Calculated properties

Q: What does LAK on r2SCAN geometries give for a Zn atom (bonded to 4 O; 3.38 Å from the defect) at an O vacancy holding one H (charge -1; as H on metal; the missing O was bonded to 5 Zn; nearest metals Zn at 1.8 Å, Zn at 1.9 Å, Zn at 2.1 Å, Zn at 2.2 Å and Zn at 2.3 Å) in amorphous InZnO_x (In/Zn = 1/2) (remark: such values missed their lab check; a learned potential made the glass; it may ionize in a larger cell; metals trap two of the electrons, and in HSE06 such forms are almost never as stable as charge +1; the sign means little, as η is near 1)?
A: The quadrupole coupling C_Q of ⁶⁷Zn is -12.9 MHz.